Simulation summary

We ran r²SCAN with HSE06's shift on amorphous In2O3-Ga2O3 (35 mol% Ga2O3, balance In2O3) (remark: a learned potential made the glass) and found that its refractive index at 633 nm is 2.060.

When amorphous ZnO–SnO2–Al2O3 (71.5 mol% ZnO, 24.9 mol% SnO2, 3.6 mol% Al2O3) is calculated with r²SCAN with HSE06's shift (remark: a learned potential made the glass), the refractive index at 633 nm is 2.042.